| crystal | case | theory | remark | In 1s XPS binding energy shift (initial-state approximation) referenced to the mean of all In sites in the defect-free film [eV] | In 1s binding energy shift in the initial-state approximation, relative to the same atom without the defect [eV] |
|---|---|---|---|---|---|
| amorphous phase of InGaZnO₄ (3 K/ps quench) | In atom (bonded to 5 O; 2.69 Å from the defect) at interstitial H (charge +1; as a hydroxyl; nearest metals In at 2.5 Å, In at 2.7 Å, In at 2.7 Å, Zn at 2.7 Å and Ga at 2.7 Å) | r²SCAN | not checked against measurements; a learned potential made the glass; without the cell's charged background, about 0.2 eV higher per unit of positive charge; with the core hole its sign may differ | 0.43 | 0.51 |